We ran r2SCAN on an O atom (neighbours Ga at 1.87 Å (which has 4 O), In at 2.13 Å (5 O), Zn at 2.15 Å (5 O), In at 2.55 Å (6 O); 3.91 Å from the defect) at interstitial H (charge -1; as H on metal; nearest metals Zn at 1.6 Å, Zn at 1.8 Å, Ga at 3.0 Å, Zn at 3.4 Å and Zn at 3.4 Å) in non-crystalline InGaZnO4 formed by cooling at 3 kelvin per picosecond (remark: not checked against measurements; a learned potential made the glass; usually not the lowest form at this charge; includes a lasting rearrangement of the glass; without the cell's charged background, about 0.2 eV higher per unit of positive charge; with the core hole its sign may differ) and found that its initial-state O 1s binding-energy shift (relative to its element's mean in the defect-free film) is 0.05 eV and its initial-state O 1s binding-energy shift (relative to the same atom without the defect) is -0.34 eV.